DFT results

Task: estimate the PET-OMAD-S+D3(BJ) (machine-learned potential) result for Ag$_3$Li$_4$NaS$_4$ (P$\bar{4}$3m).
Answer: volume 17 Å³/atom

Task: estimate the GGA-PBE result for Al$_2$FeRu (P4/mmm) (remark: doubtful).
Answer: net magnetic moment 0.2 μB/atom

Task: estimate the TPSS result for face-centered cubic Cu.
Answer: elastic constant C44 96.87 GPa
As measured, Cu (Fm-3m) has a C44 of 75 GPa (from elastic measurements).

Q: What does GGA-PBEsol give for Ta2Nb3P5 (C2/m)?
A: The formation energy is -0.6 eV/atom.

Q: What does PET-OMat-S (machine-learned potential) give for gamma′-CFe$_4$ (remark: without LO-TO splitting)?
A: The highest zone-center phonon frequency is 655 cm-1.

Q: What does GLLB-SC give for CdHg$_5$Te$_6$ (C2)?
A: The mean electron effective mass is 0.32 m_e.

Task: estimate the PBEsol+D3(BJ) result for Ba$_2$Cl$_2$CsP (P$\bar{6}$m2).
Answer: formation energy -1.8 eV/atom

Q: What does GGA-PBE give for CdZnO2 (Cm) (+1% uniaxial strain along [010])?
A: The lattice constant a is 11.37 Å, the lattice constant b is 3.444 Å, the lattice constant c is 5.982 Å, the density is 6.045 g/cm³, the mean distance to the nearest neighbour is 2.053 Å and the shortest distance from O to its first shell of neighbours is 1.985 Å.

Q: What does MACE-MPA-0 (machine-learned potential) give for NbO$_8$SnZr$_2$ (P$\bar{4}$m2)?
A: The formation energy is -2.8 eV/atom.

Task: estimate the GGA-PBE result for Fe$_5$MnSe$_6$ (P$\bar{3}$m1) (biaxial ε$_∥$ = -1.2%, (0001) plane).
Answer: net magnetic moment 0.2 μB/atom

Q: What does GGA-PBEsol give for TaW (Cmmm) (remark: without LO-TO splitting)?
A: The highest zone-center phonon frequency is 200 cm-1.

Task: estimate the r²SCAN result for 8H-SiC (P63mc) (-3% uniaxial strain along [0001]).
Answer: lattice constant a 3.088 Å, lattice constant c 19.53 Å, density 3.303 g/cm³, mean distance to the nearest neighbour 1.851 Å, shortest distance from C to its first shell of neighbours 1.849 Å and longest distance from C to its first shell of neighbours 1.880 Å
Experimentally, unstrained SiC (8H1 (ccch stacking), P63mc) has a = 3.079, c = 20.147 Å. Experimentally, unstrained SiC (phase not stated) has a density of 3.211 g/cm³ (black abrasive grain, 98.7% SiC).